r2SCAN ΔSCF on r2SCAN+rVV10 geometries gives an O atom (bonded to 2 Si of the surface) of adsorbed atomic O on bare Si0.5Ge0.5(100), with buckled dimers (p(2×2)) (coverage 0.82 per nm²) (remark: one random arrangement of the alloy; a bond of the surface opens) an O 1s core-level binding energy (CLBE, from the surface's pre-adsorption vacuum level, aligned to one measured peak) of 536.12 eV.

PBEsol ΔSCF on r2SCAN+rVV10 geometries predicts that a surface O atom (bonded to 2 Ti, and to Si of the adsorbate; 0.9 Å below the adsorbate-free surface's top heavy atom) beside intact adsorbed Si(nPr)(OMe)3 on hydroxylated anatase TiO₂(001) surface (4.7 terminal OH/nm²) (adsorbed at an areal density of 0.78/nm²) (remark: its lab check passed, but had no case like this; the real surface's full reconstruction is left out) has an O 1s core-level binding energy (CLBE, from the surface's pre-adsorption vacuum level, aligned to one measured peak) of 536.43 eV and a ΔEB(O 1s) relative to the substrate line of 0.75 eV.

PBEsol ΔSCF on r2SCAN+rVV10 geometries predicts that an O atom (in C2H3O2; bonded to C; accepting 2 H bonds from O) of reacted acetic acid (split into C2H3O2 (on Zr) and H (on O)) on hydroxylated monoclinic ZrO2(001), with 7.5 bridging OH per nm² (coverage 0.93 per nm²) (remark: its lab check passed, but had no case like this; other products may be lower) has an O 1s core-level binding energy (CLBE, from the surface's pre-adsorption vacuum level, aligned to one measured peak) of 536.63 eV and a ΔEB(O 1s) relative to the substrate line of 1.49 eV.

PBEsol ΔSCF on r2SCAN+rVV10 geometries predicts that a surface O atom (bonded to O and 3 La; 2.6 Å below the adsorbate-free surface's top heavy atom) beside reacted Cl2 (split into 2 × Cl (on La)) on hydroxylated (0001) slab of hexagonal La₂O₃ (OH coverage: 10.0 nm⁻²) (adsorbed at an areal density of 0.83/nm²) (remark: its lab check passed, but had no case like this; one of several forms of this termination; the surface is metastable, as it has a lower form; other products may be lower; a little less sure, as it converged slowly) has an O 1s core-level binding energy (CLBE, from the surface's pre-adsorption vacuum level, aligned to one measured peak) of 535.05 eV.

HSE06 ΔSCF on r2SCAN+rVV10 geometries gives an O atom (in CoHO2; bonded to O and Co; accepting an H bond from O) of the adsorbed product of the step O-Co(C5H5)* + H2O2 → O-Co(OOH)* + CpH (earlier: CoCp2 binds at O-H and loses Cp as CpH) on (101)-oriented α-cristobalite SiO₂ with a single-silanol surface concentration of 4.9 × 10¹⁴ cm⁻² (adsorbed at an areal density of 0.61/nm²) (remark: its lab check passed, but had no case like this; the product may have lower forms) an O 1s core-level binding energy (CLBE, from the surface's pre-adsorption vacuum level, aligned to one measured peak) of 537.84 eV and a ΔEB(O 1s) relative to the substrate line of -0.11 eV.

r2SCAN ΔSCF on r2SCAN+rVV10 geometries gives a surface O atom (bonded to 2 Hf, and to Ta of the adsorbate; 0.1 Å above the adsorbate-free surface's top heavy atom) beside intact adsorbed Ta(NMe2)5 on clean (1̄11) face of HfO₂ in the monoclinic phase (adsorbed at an areal density of 0.76/nm²) (remark: its lab check passed, but had no case like this; partly dissociated, with a bond stretched by over 18%) an O 1s core-level binding energy (CLBE, from the surface's pre-adsorption vacuum level, aligned to one measured peak) of 535.23 eV, a ΔEB(O 1s) relative to the substrate line of -0.25 eV, an O 1s initial-state shift vs. the substrate line of -0.17 eV and a ΔBE_final(O 1s) vs. substrate peak of -0.08 eV.

HSE06 ΔSCF on r2SCAN+rVV10 geometries gives a surface O atom (bonded to 2 Al, and to Zr of the adsorbate; 0.2 Å above the adsorbate-free surface's top heavy atom; one of 2 alike) beside intact adsorbed ZrCl4 on clean amorphous Al₂O₃ surface (adsorbed at an areal density of 0.90/nm²) (remark: its lab check passed, but had no case like this; one small patch, and a learned potential made the glass; at best metastable, as a reacted form is lower) an O 1s core-level binding energy (CLBE, from the surface's pre-adsorption vacuum level, aligned to one measured peak) of 536.70 eV and a ΔEB(O 1s) relative to the substrate line of -0.13 eV.

PBEsol ΔSCF on r2SCAN+rVV10 geometries gives a surface O atom (bonded to Cu, and to C and Al of the adsorbate; 0.7 Å above the adsorbate-free surface's top heavy atom) beside reacted AlMe3 (split into CH3Al (on O), CH3 (on O) and CH3CuO (with CuO from the slab, with no bond to the surface)) on bare (111) face of Cu₂O (adsorbed at an areal density of 0.81/nm²) (remark: its lab check passed, but had no case like this; another termination may be more stable; the surface is metastable, as it has a lower form; includes a rearrangement of the slab; other products may be lower) an O 1s core-level binding energy (CLBE, from the surface's pre-adsorption vacuum level, aligned to one measured peak) of 536.96 eV and a ΔEB(O 1s) relative to the substrate line of 0.95 eV.

PBEsol ΔSCF on r2SCAN+rVV10 geometries gives an O atom (bonded to C and Si; one of 3 alike) of intact adsorbed (3-aminopropyl)triethoxysilane on Ru(0001), with a full layer of H in fcc hollows (coverage 0.63 per nm²) (remark: its lab check passed, but had no case like this; at best metastable, as a reacted form is lower; the hole is probably overscreened in this small cell) an O 1s BE (vs. EF, one-point calibration to experiment) of 532.74 eV.

RPBE ΔSCF on r2SCAN+rVV10 geometries predicts that an O atom (in CO; bonded to C) of reacted Co(CO)3(NO) (split into C2CoNO3 (on Ir) and CO (on Ir)) on bare Ir(111) (coverage 0.98 per nm²) (remark: its lab check passed, but had no case like this; other products may be lower) has an O 1s BE (vs. EF, one-point calibration to experiment) of 532.05 eV.

r2SCAN ΔSCF on r2SCAN+rVV10 geometries gives an O atom (in CO; bonded to C; O-C 1.18 Å) of reacted Cr(CO)6 (split into C4CrO4 (on Rh) and 2 × CO (on Rh)) on bare Rh(111) (coverage 1.01 per nm²) (remark: its lab check passed, but had no case like this; other products may be lower) an O 1s BE (vs. EF, one-point calibration to experiment) of 530.35 eV.

HSE06 ΔSCF on r2SCAN+rVV10 geometries gives a surface O atom (bonded to H and 2 Zn; donating an H bond to O; 0.2 Å above the adsorbate-free surface's top heavy atom) beside reacted iPrOH (split into C3H7O (on Zn) and H (on O)) on hydroxylated wurtzite ZnO(0001) (5.6 bridging OH/nm²) (adsorbed at an areal density of 0.92/nm²) (remark: the slab has an unscreened polarization field; the slab's own field lowers the top's lines by roughly 0.2 eV against the substrate's; other products may be lower) an O 1s core-level binding energy (CLBE, from the surface's pre-adsorption vacuum level, aligned to one measured peak) of 533.33 eV and a ΔEB(O 1s) relative to the substrate line of 0.21 eV.

LAK ΔSCF on r2SCAN geometries predicts that an O atom (bonded to 4 Hf at 2.15 to 2.74 Å; 2.0 Å from the defect's centre; 3.9 Å into the monoclinic HfO2(010) from the electrode's outer plane) at an O vacancy (4.4 Å into the monoclinic HfO2(010) from the electrode's outer plane) in a stack of monoclinic HfO₂(010) sandwiched between W(110) electrodes (remark: atoms' shifts narrowly missed their lab check; one small model of the interface; a lower structure may be missing; the oxide's binding energies are probably too high) has a Fermi-level-referenced O 1s binding energy (calibrated with one measured line) of 531.32 eV.

HSE06 ΔSCF on r2SCAN+rVV10 geometries gives an O atom (bonded to C, and to Ta of the surface) of intact adsorbed acetic acid on OH-terminated amorphous Ta₂O₅ (4.7 OH nm⁻²) (adsorbed at an areal density of 0.79/nm²) (remark: its lab check passed, but had no case like this; one small patch, and a learned potential made the glass; the surface is metastable, as it has a lower form; at best metastable, as a reacted form is lower) an O 1s core-level binding energy (CLBE, from the surface's pre-adsorption vacuum level, aligned to one measured peak) of 537.43 eV and a ΔEB(O 1s) relative to the substrate line of 2.12 eV.

PBEsol ΔSCF on r2SCAN+rVV10 geometries predicts that a surface O atom (bonded to 2 Sn, and to Ga of the adsorbate; 0.7 Å below the adsorbate-free surface's top heavy atom; one of 2 alike) beside the adsorbed product of the step O-H* + O-GaEt2* → (O)2GaEt* + C2H6 (earlier: GaEt3 binds at O-H and loses Et as C2H6) on hydroxylated rutile SnO₂(110) with surface densities of 4.7 terminal and 4.7 bridging OH per nm² (adsorbed at an areal density of 0.78/nm²) (remark: its lab check passed, but had no case like this; the product may have lower forms) has an O 1s core-level binding energy (CLBE, from the surface's pre-adsorption vacuum level, aligned to one measured peak) of 535.39 eV and a ΔEB(O 1s) relative to the substrate line of -0.55 eV.

r2SCAN ΔSCF on r2SCAN+rVV10 geometries predicts that an O atom (bonded to H and C, and to In of the surface; donating an H bond to O) of intact adsorbed MeOH on bare bixbyite In2O3(111) (coverage 0.56 per nm²) has an O 1s core-level binding energy (CLBE, from the surface's pre-adsorption vacuum level, aligned to one measured peak) of 538.26 eV, a ΔEB(O 1s) relative to the substrate line of 3.32 eV, an O 1s initial-state shift vs. the substrate line of 1.45 eV and a ΔBE_final(O 1s) vs. substrate peak of 1.87 eV.

r2SCAN ΔSCF on r2SCAN+rVV10 geometries predicts that an O atom (bonded to C and Al) of intact adsorbed Al(OMe)3 on pristine copper (111) substrate (adsorbed at an areal density of 1.14/nm²) (remark: its lab check passed, but had no case like this) has an O 1s BE (vs. EF, one-point calibration to experiment) of 530.82 eV.